When the reaction N2H4(g) → NH2* + NH2* (dissociative adsorption; NH2 goes to the Al adatom and NH2 to the Al rest atom) at an adatom and the nearest rest atom (bare Al and bare Al) on clean AlN(0001)-(2×2) surface with Al adatoms (surface cell area 1.00 nm²) is calculated with r²SCAN+rVV10, the distance between N and Al at the transition state, the shorter of two bonds the reaction forms is 2.00 Å, the TS bond distance N-Al, longer of the two bonds formed in the reaction is 2.01 Å, the TS bond length of the N–N bond that is cleaved is 1.73 Å and the lower bound on ν‡ (imaginary mode, absolute value) is 875 cm-1.